Calculated properties

When MnNb8Mo3O32 (P1) is calculated with HSE06, the computed bandgap is 1.68 eV.

When the (100) face of Ti-Ta-Al compound Ti4TaAl3 (#140) is calculated with r2SCAN, the work function φ is 3.75 eV.

When the (14-50) face of Bi6MoO12 (bismuth molybdenum oxide) (#148) is calculated with r2SCAN, the E_surf is 0.28 J/m².

We ran r2SCAN on the (130) surface of V3CP (Cmcm) and found that its work function φ is 4.34 eV.

We ran r2SCAN on AcHf2N3 (actinium hafnium nitride) (#71) and found that its magnetic moment per atom is 0.00 μ_B/atom.

When the (112) face of ZrAl2Ge (zirconium aluminum germanide) (#139) is calculated with r2SCAN, the E_surf is 1.09 J/m².

When interstitial H in Cd2Si2As3P (C2) is calculated with r²SCAN, against HSE06's band edges, the donor level below the CBM is 0.68 eV, the depth of the deepest CTL from the closest band edge is 0.68 eV, the acceptor energy level EA measured from the top of the valence band is 1.04 eV and the formation energy of H_i⁺ at the VBM is 0.73 eV.

We ran r2SCAN on RaNb8O14 (radium niobium oxide) (#55) and found that its elastic shear modulus is 114 GPa and its elastic modulus (E) is 286 GPa.

When the Li-Pd-Sn compound Li2PdSn (#216) is calculated with r²SCAN+rVV10, the weighted surface energy of the Wulff shape is 1.013 J/m², the equilibrium morphology flatness is 1, the elongation of the Wulff polyhedron is 1, the Wulff shape sphericity Ψ is 0.95 and the formation energy ΔEf for a 5 nm crystallite is -0.458 eV/atom.

We ran r2SCAN on a dilute Cu solute in Zr4N (Cmce) and found that its enthalpy of solution of Cu is 1.74 eV, its heat of solution of copper at its solubility limit is 2.34 eV, its Cu impurity relaxation volume Ω_rel is -8.7 Å^3 and its heat of solution at saturation minus that from the element is 0.60 eV.

We ran r²SCAN+rVV10 on Hg2BeTe3 (Cc) and found that its ionisation energy of a hydrogen-like donor is 3.3 meV, its effective donor Bohr radius aD is 124.8 Å and its ε_static (point-charge screening) is 17.3.

When SrSb2S4 (P21/c) is calculated with r²SCAN+rVV10, the volumetric mass density is 4.33 g cm⁻³, the formation energy with respect to competing phases is -2 meV per atom and the atomisation energy per atom is 3.80 eV/atom.

We ran r²SCAN+U on GeV3O9 (#9) (remark: the magnetic order is undecided) and found that its magnetic moment per atom is 0.08 μ_B/atom.

We ran PBEsol on the (010) face of Nb-Re compound NbRe (#65) and found that its E_surf is 2.90 J/m².

When an interstitial Si atom (Si_i) in ordered Cd0.8Zn0.2O (#160) is calculated with r2SCAN (remark: may include the filling of a band, for that concentration alone, with the framework broken), the Eb of one added Si atom is 3.87 eV.

When the Ho-Pd-Ga compound Ho4PdGa12 (#229) is calculated with r2SCAN, the elastic shear modulus is 60 GPa and the elastic modulus (E) is 146 GPa.